DFT results

Calculations on the initial uptake of tricarbonyl(trimethylenemethane)ruthenium after the inhibitor butylphosphonic acid (100 Pa; a full layer wherever it stays) on TiN(111) bearing a full monolayer of O on the next N sites, one third of them capped with H, vs. amorphous SiO2 at 4.1 OH/nm² (gas-phase precursor at a pressure of 10 Pa) with transition-state theory on rev-vdW-DF2//r2SCAN+rVV10 (no better than guessing on published processes) (remark: this method missed its lab check on sticking probabilities; first steps on ideal surfaces, not a film's selectivity; one patch of a glass that a learned potential made; the limits are for a further step that takes 1 s or no time; the reference surface relaxed to a lower form; the slab has a lower form; this approach missed its lab check on selectivity; uptake on SiO2 may be too high; uptake on oxidised TiN is rough) yield a lower bound on log10 of the oxidized TiN:SiO2 uptake-rate ratio at 350 °C of 2.5 and a log10(rox-TiN/r_SiO2) upper bound (350 °C) of 4.7.